Calculations on a Cr_Zn center in wurtzite ZnO (charge +2, spin 1, about C3v symmetry, nucleus: Zn with 4 O at 1.93 to 2.13 Å, 3.27 Å from the atom with the most spin, mean of 3 alike) with HSE06 hybrid DFT (remark: the isotropic part lacks core polarization) yield a zinc-67 hyperfine interaction along the principal axis of weakest coupling of 1.64 MHz, a middle ⁶⁷Zn A-tensor principal value (ordered by magnitude) of 1.66 MHz and a principal component of A(⁶⁷Zn) with the largest absolute value of 2.42 MHz.